Simulation summary

Np3As4 in I-43d, cubic
functional: r²SCAN
ΔH_f: -1.2 eV atom⁻¹

Ca4MgGa2 in R-3m, rhombohedral
functional: r²SCAN
ΔH_f: -0.3 eV atom⁻¹

Ca4PdGe3 in Pmm2, orthorhombic
functional: r²SCAN
ΔH_f: -0.7 eV atom⁻¹

LiPtIn2 in Fm-3m, cubic
functional: r²SCAN
ΔH_f: -0.6 eV atom⁻¹

Ti3NbB4 in Amm2, orthorhombic
functional: r²SCAN
ΔH_f: -0.9 eV atom⁻¹

Sr4In2N in I41/amd, tetragonal
functional: r²SCAN
ΔH_f: -0.6 eV atom⁻¹

LiGd2OsO6 in P21/c, monoclinic
functional: r²SCAN
ΔH_f: -2.7 eV atom⁻¹

Zr12Zn3In in P4/mmm, tetragonal
functional: r²SCAN
ΔH_f: -0.2 eV atom⁻¹

C22H10Br2F4 in P-1, triclinic
functional: r2SCAN+rVV10
ΔH_f: -0.2 eV atom⁻¹

HfZrBiAs in P-6m2
functional: r²SCAN
ΔH_f: -0.9 eV atom⁻¹

Te6O11Br2 in Cmcm, orthorhombic
functional: r2SCAN+rVV10
ΔH_f: -1.0 eV atom⁻¹

Ba3Sc2ZrO9 in P-3m1, trigonal
functional: r²SCAN
ΔH_f: -3.2 eV atom⁻¹

La3Ag4Zn4 in Immm, orthorhombic
functional: r²SCAN
ΔH_f: -0.3 eV atom⁻¹

K5CuP2 in R-3m, rhombohedral
functional: r2SCAN+rVV10
ΔH_f: -0.4 eV atom⁻¹

Ti4SnSb in I4mm
functional: r²SCAN
ΔH_f: -0.4 eV atom⁻¹

Cu4SiP10 in R3m, rhombohedral
functional: r²SCAN
ΔH_f: -0.1 eV atom⁻¹